Calculated properties

At the HSE06 level, a Si substitutional on Hf paired with an Y substitutional on Hf in monoclinic HfO2 (charge 0, spin 1/2, about C1 symmetry, nucleus: Hf with 7 O at 2.02 to 2.32 Å, 2.12 Å from the atom with the most spin) (remark: a lower, rearranged state exists; the isotropic part lacks core polarization) shows a smallest-magnitude principal value of the ¹⁷⁷Hf hyperfine tensor of -8.44 MHz, a ¹⁷⁷Hf HFC principal value A_ii (second largest in magnitude) of -10.2 MHz and a principal component of A(¹⁷⁷Hf) with the largest absolute value of -10.8 MHz.
According to B3LYP-D4/C-PCM, the aqueous cleavage of the Ge-Ge bond of Ge(GeH3)3-GeH3 (a cluster model of germanium) by HF with H3O⁺ (3 further explicit waters, etchant at 1 mol/L, its parts already together, dissociative path) (remark: this method missed its lab check; ωB97M-V's barriers for Ge and SiGe are far above those from measured etch rates) has a free-energy increase ΔG at 25 °C between the two states identified by ωB97M-V as setting the barrier of 174.6 kJ mol⁻¹.